First-principles data

Compound  System  Theory  Remark  Et − Ev (+1/0), 4H-SiC [eV]
interstitial H defect in the near-interface region of a SiO₂/4H-SiC(11-20) stack  host a-SiO₂, depth from interface 1: 1.8 Å, bonded neighbors: 1 O at q = +1, 1 O at q = -1  TASK  one site in one model; a metastable level in HSE06; its rebonding leaves an atom further out short of a bond; the defect moves or rebonds away from this site; the H stays a proton, with its electrons on the stack's own atoms; its depth differs with its charge; the same calculation in HSE06 missed its lab check  1.59